* Ca3SnF2 (Cmcm): r2SCAN meta-GGA (remark: without LO-TO splitting) maximum zone-center phonon frequency (no LO-TO splitting) 407 1/cm
* Pt8AgAu (P2/m): r2SCAN meta-GGA ΔHf 0.00 eV per atom
* Sr3Sc2Li2O5Se2 (I4/mmm): DFT (PBEsol) θD from elastic constants 431.3 K
* NaIrS2 (P-3m1): r2SCAN meta-GGA average electron effective mass 0.41 mₑ
* CaAu2AgZn2 (P-3m1): BEEF-vdW lowest q = 0 optical phonon frequency ν_opt (minus sign if imaginary) 56.31 1/cm
* Ca2Ga2S5 (P-3m1): PET-OMAD-S+D3(BJ) (machine-learned potential) ΔHf -1.43 eV per atom
* ordered Mg0.25Cd0.75S0.75Se0.25 (P3m1): r2SCAN meta-GGA volume per atom 25.6 Å³ per atom
* ordered CuIn0.5Al0.5Te2 (I-4): DFT (PBEsol) volume per atom 28.2 Å³ per atom
* Sc3ZnAl2 (P4/mmm), -3% isotropic strain within the (110) plane: DFT-LDA average DOS within approximately ±0.2 eV of the Fermi level 0.589 states/eV per atom, E(ε) − E(0) 22.27 meV/atom, average in-plane stress (tensile positive) -7.063 GPa
* AgCo2Al3 (P4/mmm): LAK volume per atom 13.5 Å³ per atom
* Na4SrP2 (R-3m): DFT (PBEsol) average electron effective mass 0.11 mₑ
* Pd5AgSi (P4/mmm): HSE06 hybrid DFT average DOS within approximately ±0.2 eV of the Fermi level 0.268 states/eV per atom, Voigt–Reuss–Hill shear modulus 46.78 GPa, polycrystalline Young's modulus (Hill) 127.5 GPa, C11 203.5 GPa, C12 139.7 GPa, C13 123.5 GPa
* LiZrSe2 (P-3m1), +0.75% uniaxial deformation along [0001]: DFT (PBEsol) volume per atom 19.5 Å³ per atom
* V2Au (C2/m): HSE06 hybrid DFT average DOS within approximately ±0.2 eV of the Fermi level 0.630 states/eV per atom, Voigt–Reuss–Hill shear modulus 67.94 GPa, polycrystalline Young's modulus (Hill) 181.2 GPa, Poisson's ratio from the Hill-averaged bulk and shear moduli 0.333, longitudinal wave speed cL in a polycrystal 4.883 km/s, polycrystalline shear wave velocity 2.441 km/s
* TiW2N3 (P6_3mc), lattice parameters set to TiNb2N3 values: r2SCAN meta-GGA average DOS within approximately ±0.4 eV of the Fermi level 0.501 states/eV per atom
* Y2Pt3PdSi2 (P3m1): HSE06 hybrid DFT (remark: doubtful: it includes the strain energy of another functional's geometry) ΔHf -1.20 eV per atom
* PbHg4Se2Te3 (I-4m2): HSE06 hybrid DFT average electron effective mass 0.11 mₑ
* Cu8Ga (I4/mmm): DFT (PBEsol) lowest q = 0 optical phonon frequency ν_opt (minus sign if imaginary) 141.1 1/cm
* Ti3CO8 (P1): HISS lowest q = 0 optical phonon frequency ν_opt (minus sign if imaginary) 40.16 1/cm
* Ag4CuAu3P4 (I-42m): MS-B86bl average DOS within approximately ±0.4 eV of the Fermi level 0.361 states/eV per atom
* MgScGa2 (P4/mmm): HSE06 hybrid DFT (remark: doubtful) mean Fermi velocity ⟨vF⟩ 9.678 10⁵ m/s
* Ag2HgGeTe4 (I-4), -1.5% isotropic strain within the (001) plane: r2SCAN meta-GGA (remark: doubtful: the gap is so narrow that the bands may be crossed or inverted) computed minimum direct band gap 0.059 eV
* Ti2PtPdSi2 (Pmn2_1): MACE-MPA-0 (machine-learned potential) lowest q = 0 optical phonon frequency ν_opt (minus sign if imaginary) 84.50 1/cm
* Ti2NbIn (Cmmm): optB88-vdW average DOS within approximately ±0.4 eV of the Fermi level 1.108 states/eV per atom
* monoclinic ZrO2 (P21/c), -1.2% uniaxial strain along [010]: rigid-ion Morse (force field) E(ε) − E(0) 1.281 meV/atom, stress along the uniaxial loading direction (positive for tension) -2.364 GPa
* Bi2SnSe5 (P1): B3PW91 computed energy band gap 1.94 eV
* ZnSbAs (P3m1): PET-OMAD-S (machine-learned potential) ΔHf 0.05 eV per atom
* CsCl-type RuAl, -3% uniaxial deformation along [111]: CHGNet 0.3.0 (machine-learned potential) (remark: without LO-TO splitting) maximum zone-center phonon frequency (no LO-TO splitting) 232 1/cm
* Cd2Mg2ZnSe5 (R3m): optB86b-vdW computed minimum direct band gap 0.972 eV
* CaAu2SiSTe3 (Cm): PET-OMat-S (machine-learned potential) volume per atom 29.3 Å³ per atom
* ZnPd5Al4 (P4/mmm): r²SCAN+rVV10 ΔHf -0.84 eV per atom
* ordered In0.5Ga0.5S0.5Te0.5 (Pmn2_1): DFT (PBEsol) computed energy band gap 1.02 eV